Calculated properties

* Rb2MgClBr3 in Immm, (100) surface, 7.5 Å film: HSE12+SOC (remark: doubtful: it includes the strain energy of another functional's geometry) surface energy γ 0.19 J/m²
* Ga₃Al₂N₄P in Cm: DFT-HSE06 a-axis length 10.86 angstrom, b lattice parameter 3.283 angstrom, unit-cell edge length c 8.045 angstrom